Computed values

Crystal, Space group, Theory, Result
NbNi6Si, P-6m2, vdW-DF-cx, calculated bandgap 0.0 eV
CsK2Br3, P-3m1, SevenNet-l3i5 (machine-learned potential), lowest optical phonon frequency at Γ (imaginary shown as negative) 38.58 cm^-1
K6OPo2, P-3m1, r2SCAN+D3(BJ)-ATM, εs 8
MnRhPtAl, F-43m, MACE-MPA-0 (machine-learned potential), E_f -0.7 eV atom⁻¹